Computed values

Formula & Space group & Method & Result \\
\hline
Y$_{2}$Ti$_{2}$O$_{5}$S$_{2}$ (YTOS) & I4/mmm & r2SCAN with spin-orbit coupling & Δ$_{SO}$ (r2SCAN+SOC) 0.125 eV; VB-edge spin splitting Δ$_{v}$ from r2SCAN 0.000 meV; r2SCAN k-linear spin-splitting coefficient at the VBM 0.00 eV Å; relative weight of the Rashba component in the r2SCAN valence-band-edge spin texture 0.00 %; r²SCAN spin-splitting energy ΔE at the CBM 0.000 meV \\
CdAg$_{2}$SiTe$_{2}$Se$_{2}$ & C2 & r2SCAN with spin-orbit coupling & Δ$_{SO}$ (r2SCAN+SOC) 0.445 eV; VB-edge spin splitting Δ$_{v}$ from r2SCAN 6 meV; r2SCAN k-linear spin-splitting coefficient at the VBM 0.40 eV Å; relative weight of the Rashba component in the r2SCAN valence-band-edge spin texture 56 %; fraction of the valence-band-edge spin texture along a single axis (r2SCAN) 95 % \\
NaAsF$_{6}$ (sodium hexafluoroarsenate) & Fm-3m & r2SCAN with spin-orbit coupling & Δ$_{SO}$ (r2SCAN+SOC) 0.034 eV; VB-edge spin splitting Δ$_{v}$ from r2SCAN 0.000 meV; r2SCAN k-linear spin-splitting coefficient at the VBM 0.00 eV Å; relative weight of the Rashba component in the r2SCAN valence-band-edge spin texture 0.00 %; r²SCAN spin-splitting energy ΔE at the CBM 0.000 meV \\
HgBeTe2 & I-42d & r2SCAN with spin-orbit coupling & Δ$_{SO}$ (r2SCAN+SOC) 0.847 eV; VB-edge spin splitting Δ$_{v}$ from r2SCAN 7 meV; r2SCAN k-linear spin-splitting coefficient at the VBM 0.32 eV Å; relative weight of the Rashba component in the r2SCAN valence-band-edge spin texture 0.00 %; fraction of the valence-band-edge spin texture along a single axis (r2SCAN) 50 % \\
In$_{3}$AsP$_{2}$ & Cc & r2SCAN with spin-orbit coupling & Δ$_{SO}$ (r2SCAN+SOC) 0.179 eV; VB-edge spin splitting Δ$_{v}$ from r2SCAN 0.000 meV; r2SCAN k-linear spin-splitting coefficient at the VBM 0.03 eV Å; relative weight of the Rashba component in the r2SCAN valence-band-edge spin texture 0.00 %; r²SCAN spin-splitting energy ΔE at the CBM 0.000 meV \\
In24Al8AsP31 & R3m & r2SCAN with spin-orbit coupling & Δ$_{SO}$ (r2SCAN+SOC) 0.105 eV; VB-edge spin splitting Δ$_{v}$ from r2SCAN 0.000 meV; r2SCAN k-linear spin-splitting coefficient at the VBM 0.01 eV Å; relative weight of the Rashba component in the r2SCAN valence-band-edge spin texture 0.00 %; r²SCAN spin-splitting energy ΔE at the CBM 0.000 meV \\
cubic zinc telluride & - & r2SCAN with spin-orbit coupling & Δ$_{SO}$ (r2SCAN+SOC) 0.870 eV; VB-edge spin splitting Δ$_{v}$ from r2SCAN 0.000 meV; r²SCAN spin-splitting energy ΔE at the CBM 0.000 meV; linear spin-splitting coefficient at the conduction band minimum (r2SCAN) 0.00 eV Å; Rashba-like share of the spin pattern at the bottom of the conduction band (r2SCAN meta-GGA) 0.00 % \\
Zn$_{3}$CdTe$_{4}$ & P-43m & r2SCAN with spin-orbit coupling & Δ$_{SO}$ (r2SCAN+SOC) 0.855 eV; VB-edge spin splitting Δ$_{v}$ from r2SCAN 0.000 meV; r²SCAN spin-splitting energy ΔE at the CBM 0.000 meV; linear spin-splitting coefficient at the conduction band minimum (r2SCAN) 0.00 eV Å; Rashba-like share of the spin pattern at the bottom of the conduction band (r2SCAN meta-GGA) 0.00 % \\
SnBe$_{2}$GeAs$_{4}$ & I-4 & r2SCAN with spin-orbit coupling & Δ$_{SO}$ (r2SCAN+SOC) 0.322 eV; VB-edge spin splitting Δ$_{v}$ from r2SCAN 0.000 meV; r2SCAN k-linear spin-splitting coefficient at the VBM 0.08 eV Å; relative weight of the Rashba component in the r2SCAN valence-band-edge spin texture 0.00 %; r²SCAN spin-splitting energy ΔE at the CBM 0.000 meV \\
CdMgSe$_{2}$ & P-4m2 & r2SCAN with spin-orbit coupling & Δ$_{SO}$ (r2SCAN+SOC) 0.360 eV; VB-edge spin splitting Δ$_{v}$ from r2SCAN 0.000 meV; r2SCAN k-linear spin-splitting coefficient at the VBM 0.02 eV Å; relative weight of the Rashba component in the r2SCAN valence-band-edge spin texture 0.00 %; r²SCAN spin-splitting energy ΔE at the CBM 0.000 meV \\
chalcopyrite CuAlSe2 & I-42d & r2SCAN with spin-orbit coupling & Δ$_{SO}$ (r2SCAN+SOC) 0.096 eV; VB-edge spin splitting Δ$_{v}$ from r2SCAN 5 meV; r2SCAN k-linear spin-splitting coefficient at the VBM 0.14 eV Å; relative weight of the Rashba component in the r2SCAN valence-band-edge spin texture 0.00 %; fraction of the valence-band-edge spin texture along a single axis (r2SCAN) 50 % \\
CdHg$_{2}$S$_{3}$ & Cc & r2SCAN with spin-orbit coupling & Δ$_{SO}$ (r2SCAN+SOC) 0.062 eV; VB-edge spin splitting Δ$_{v}$ from r2SCAN 0.000 meV; r2SCAN k-linear spin-splitting coefficient at the VBM 0.08 eV Å; relative weight of the Rashba component in the r2SCAN valence-band-edge spin texture 96 %; fraction of the valence-band-edge spin texture along a single axis (r2SCAN) 52 % \\
GaCuTeSe & I2$_{1}$2$_{1}$2$_{1}$ & r2SCAN with spin-orbit coupling & Δ$_{SO}$ (r2SCAN+SOC) 0.363 eV; VB-edge spin splitting Δ$_{v}$ from r2SCAN 0.000 meV; r2SCAN k-linear spin-splitting coefficient at the VBM 0.15 eV Å; relative weight of the Rashba component in the r2SCAN valence-band-edge spin texture 0.00 %; fraction of the valence-band-edge spin texture along a single axis (r2SCAN) 87 % \\
Be$_{3}$ZnTe$_{4}$ & I-42m & r2SCAN with spin-orbit coupling & Δ$_{SO}$ (r2SCAN+SOC) 0.909 eV; VB-edge spin splitting Δ$_{v}$ from r2SCAN 0.000 meV; r2SCAN k-linear spin-splitting coefficient at the VBM 0.01 eV Å; relative weight of the Rashba component in the r2SCAN valence-band-edge spin texture 0.00 %; r²SCAN spin-splitting energy ΔE at the CBM 0.000 meV \\